Calculated properties

We ran PBEsol ΔSCF on r2SCAN+rVV10 geometries on a surface Mo atom (bonded to 10 Mo, and to B of the adsorbate; level with the adsorbate-free surface's top heavy atom; one of 2 alike) beside reacted BCl3 (split into BCl (on Mo) and 2 × Cl (on Mo)) on Mo(110) (clean surface) (coverage 0.89 per nm²) (remark: its lab check passed, but had no case like this; other products may be lower) and found that its Mo 3d5/2 binding energy (referenced to the Fermi level, calibrated to one measured line) is 227.64 eV and its ΔBE(Mo 3d5/2) vs. the substrate peak is -0.26 eV.